Calculated properties

When polar orthorhombic (Pca21) ZrO2 with Ce on 6.25% of the cation sites (zero stress, single Zr30Ce2O64 SQS, homogeneous polarization switching via Pbcm, O ions crossing the cation planes) is calculated with r²SCAN (remark: the same calculation in r2SCAN+rVV10 missed its lab check; real films switch at far lower fields), the intrinsic E_c from the steepest slope of the path (forward) is 14.1 MV/cm and the homogeneous-switching coercive field from the path's steepest slope, backward is 14.0 MV/cm.

When GaN (wurtzite), La content 8.33% of cation sites ((0001) film, 0% biaxial strain, Ga44La4N48 SQS cell, homogeneous polarization switching via the h-BN-like structure) is calculated with r2SCAN+rVV10 (remark: this method missed its lab check; real films switch at far lower fields), the intrinsic E_c from the steepest slope of the path (forward) is 42.4 MV/cm and the homogeneous-switching coercive field from the path's steepest slope, backward is 40.7 MV/cm.